Computed values

1. tetragonal Cd3NbAu4 intermetallic (P4/mmm): DFT (PBEsol) density 14.15 g/cc, mean nearest-neighbour distance 2.900 Å, a-axis lattice constant 2.978 Å, unit-cell edge length c 16.12 Å, mean bond length between the Cd site and its 12 nearest neighbours 2.949 Å
2. HgMgSe2 (Cmc21): DFT (PBEsol) density 5.947 g/cc, mean nearest-neighbour distance 2.570 Å, a-axis lattice constant 4.160 Å, length of lattice vector b 16.24 Å, unit-cell edge length c 6.330 Å, mean bond length between the Hg site and its 5 nearest neighbours 2.998 Å
3. monoclinic VCuTe2 (vanadium copper telluride) (P2_1/m): DFT (r2SCAN) density 6.661 g/cc, mean nearest-neighbour distance 2.618 Å, a-axis lattice constant 6.804 Å, length of lattice vector b 4.039 Å, unit-cell edge length c 7.078 Å, angle between the a and c axes of the conventional cell 108.6 degrees
4. orthorhombic Zr2PtNiSi4 (zirconium platinum nickel silicide) (Cmc2_1), Cmc21 chemical order, 100% hetero-pairs: DFT (r2SCAN) density 7.175 g/cc, mean nearest-neighbour distance 2.494 Å, a-axis lattice constant 6.103 Å, length of lattice vector b 13.80 Å, unit-cell edge length c 6.032 Å
5. tetragonal TiNi2Au intermetallic (P4/mmm): DFT (r2SCAN) density 11.30 g/cc, mean nearest-neighbour distance 2.611 Å, a-axis lattice constant 3.941 Å, unit-cell edge length c 3.427 Å, mean bond length between the Au site and its 12 nearest neighbours 2.670 Å
6. tetragonal Co3B (cobalt boride) (I-42m): DFT (PBEsol) density 8.736 g/cc, mean nearest-neighbour distance 2.074 Å, a-axis lattice constant 8.266 Å, unit-cell edge length c 4.176 Å, average first-shell bond length around the Co site 2.427 Å [measured: Co3B (Pnma): density 8.131 g/cm³ (X-ray)]
7. 1T-SiTe2: r2SCAN+D3(BJ) density 5.647 g/cc, mean nearest-neighbour distance 2.711 Å, a-axis lattice constant 3.779 Å, mean bond length between the Te site and its 3 nearest neighbours 2.711 Å [measured: SiTe2 (phase not stated): density 4.39 g/cm³]
8. orthorhombic Ta4Co3Ir3Al6 intermetallic (Fmm2), Fmm2 chemical order, 50% hetero-pairs: DFT (r2SCAN) density 11.69 g/cc, mean nearest-neighbour distance 2.672 Å, a-axis lattice constant 7.625 Å, length of lattice vector b 7.729 Å, unit-cell edge length c 15.81 Å
9. tetragonal MnAg5Al intermetallic (P4/mmm): DFT (PBEsol) density 8.552 g/cc, mean nearest-neighbour distance 2.658 Å, a-axis lattice constant 4.262 Å, unit-cell edge length c 6.642 Å, average first-shell bond length around the Ag site 2.865 Å
10. orthorhombic FePt6Pd intermetallic (Pmm2): DFT (PBEsol) density 18.81 g/cc, mean nearest-neighbour distance 2.687 Å, a-axis lattice constant 2.728 Å, length of lattice vector b 9.159 Å, unit-cell edge length c 4.710 Å, mean bond length between the Pt site and its 12 nearest neighbours 2.764 Å
11. trigonal Pb3Mg5S8 (lead magnesium sulfide) (P3m1): DFT (r2SCAN) density 3.901 g/cc, mean nearest-neighbour distance 2.535 Å, a-axis lattice constant 4.093 Å, unit-cell edge length c 29.33 Å, mean bond length between the Mg site and its 4 nearest neighbours 2.463 Å
12. orthorhombic PtCu intermetallic (Cmmm): DFT (r2SCAN) density 15.86 g/cc, mean nearest-neighbour distance 2.592 Å, a-axis lattice constant 5.374 Å, length of lattice vector b 14.79 Å, unit-cell edge length c 2.725 Å, smallest separation between any platinum atom and another atom 2.611 Å [measured: PtCu (rhombohedral mineral, R-3m): density 15.63 g/cm³ (calculated from X-ray cell)]